- fluorine-passivated wurtzite ZnO(10-10) with 11.9 fluorine atoms per nm², reaction ZnH* + F* + SiH4(g) → ZnH2* + SiH3F(g) at a top Zn atom (originally bonded to 4 F and 1 O), 1.34 nm² supercell: RPBE//r2SCAN+rVV10 (remark: not checked against measurements; a state may be metastable; the surface is metastable, as it has a lower form) reaction energy of the ligand's uptake -0.55 eV
- HfF4(100) with one added HfF4 unit, reaction HfCl* + F* + HCl(g) → HfCl2* + HF(g) at the added Hf atom (originally bonded to 6 F), 1.52 nm² cell: HSE06-D3(BJ)//r2SCAN+rVV10 (remark: not checked against measurements) reaction energy of the ligand's uptake 0.30 eV
- NiCl2(10-14) surface, reaction Ni(hfac)* + Cl* + Hhfac(g) → Ni(hfac)2* + HCl(g) at a top Ni atom (originally bonded to 5 Cl), 1.44 nm² supercell: rev-vdW-DF2//r2SCAN+rVV10 (remark: not checked against measurements; crowded by its periodic images) reaction energy of the ligand's uptake 0.34 eV
- CuCl(110), reaction Cu* + Cl* + NH3(g) → Cu(NH2)* + HCl(g) at a top Cu atom (originally bonded to 3 Cl), 1.60 nm² cell: ωB97M-V//r2SCAN+rVV10 (remark: not checked against measurements; the whole slab distorted, so it may not be the real surface) reaction energy of the ligand's uptake 0.94 eV